First-principles data

Tl<sub>2</sub>UO<sub>2</sub>(PO<sub>4</sub>)<sub>2</sub> (P-1, no. 2) | r2SCAN meta-GGA | number of electrons in occupied 6s states per Tl atom 1.3 | occupied Tl 6s band center relative to the valence band maximum -2.84 eV | number of electrons in occupied 6p states per Tl atom 0.6 | occupied Tl 6p band center relative to the valence band maximum -3.77 eV | number of electrons in occupied 6d states per U atom 1.7 | occupied U 6d band center relative to the valence band maximum -3.64 eV